Simulation summary

compound  system  theory  remark  result
reaction Mo((CH3)3CN)2Cl2* → Mo((CH3)3CN)Cl2* + (CH3)3CN* on Mo(110) precovered with 5.7 CH3 per nm²  surface cell area 1.75 nm²  harmonic transition-state theory on optB88-vdW//rev-vdW-DF2  the same calculation in rev-vdW-DF2 missed its lab check on clean surfaces' barriers; a ligand has nearly left the adsorbed molecule; the barrier may be too high, as the path starts above the reactants' lowest state; may be too fast, as any rise to the separated fragments isn't counted  log10 of the forward rate constant in s⁻¹ at 200 °C 1.8; log10 of the forward rate constant in s⁻¹ at 300 °C 3.5; log10 of the forward rate constant in s⁻¹ at 400 °C 4.7
amorphous In-Ga-Zn oxide (In:Ga:Zn = 1:3:6)  Ga atom (neighbours O at 1.80, 1.83 and 1.84 Å; H at 1.74 Å; nearest metal Zn at 2.93 Å; 1.74 Å from the defect) at an O vacancy holding one H (charge 0; as H on metal; the missing O was bonded to 2 Ga and 2 Zn; nearest metals Zn at 2.0 Å, Zn at 2.1 Å, Ga at 2.1 Å, Ga at 2.3 Å and Zn at 3.1 Å)  r²SCAN  a learned potential made the glass; this form is never the stable one in HSE06  site-projected s spin magnetisation (PAW sphere) 0.003 electrons; l = 1 projected spin population in the atom's PAW augmentation sphere 0.008 electrons; local d spin magnetization in the PAW sphere 0.003 electrons